First-principles data

With rev-vdW-DF2, we obtain for O adsorbed on Nb(110) (1.6 × 10¹⁴ O atoms/cm², lowest-energy position) a frozen-host frequency of the lowest-lying of the three vibrational modes of the oxygen atom of 275 1/cm, an O vibrational frequency (second highest of three modes, frozen lattice) of 380 1/cm and a vibrational wavenumber of O in the frozen host (highest of its three modes) of 457 1/cm.
Calculations on the transition state of oxygen in-diffusion at the Al–Co-terminated CoAl(110) surface (the most weakly bound atom of an adsorbed layer of 10.3 O atoms/nm² (7 per cell), with the others left on the surface, between its most stable site up to 2.15 Å deep and that 2.15 to 4.3 Å deep) with rev-vdW-DF2 yield an O vibrational frequency (lower of two transverse modes, frozen lattice) of 350 1/cm and a higher of the two O vibrational frequencies perpendicular to the path (host atoms fixed) of 734 1/cm.
Calculations on the transition state for diffusion of O into the Al-terminated Al3Ti(110) surface (the most weakly bound atom of an adsorbed layer of 10.0 O atoms/nm² (7 per cell), with the others left on the surface, between its most stable site up to 2.15 Å deep and that 2.15 to 5 Å deep) with rev-vdW-DF2 (remark: the layer reconstructs the surface, and other reconstructions may be lower; rough, as the saddle is mainly a motion of other atoms) yield an O vibrational frequency (lower of two transverse modes, frozen lattice) of 333 1/cm and a higher of the two O vibrational frequencies perpendicular to the path (host atoms fixed) of 383 1/cm.
Calculations on interstitial O in the subsurface of Si-terminated NiSi2(111) (2.0 O atoms/nm², lowest-energy site within 2.58 Å below the surface) with rev-vdW-DF2 yield a frozen-host frequency of the lowest-lying of the three vibrational modes of the oxygen atom of 203 1/cm, an O vibrational frequency (second highest of three modes, frozen lattice) of 624 1/cm and a vibrational wavenumber of O in the frozen host (highest of its three modes) of 713 1/cm.